Calculated properties

r2SCAN+rVV10 gives a gain peak (mostly the Si-H stretch of SiH2 bonded to C and Ge) in the infrared difference spectrum (after less before, reacting groups only, field normal to the surface, 20 cm-1 line width) of the step SiH3CH3(g) → SiH2CH3* + H* (at the two atoms of one dimer (bare Si and bare Ge)) on clean Si(001)-2×1 (2.4 nm² cell) (remark: not checked against measurements; this method's intensities are noisy on Si and Ge, and weak ones by twofold or more; the product may have lower forms) an increase in infrared intensity per cell (equivalent single line of the same height) of 27 km/mol.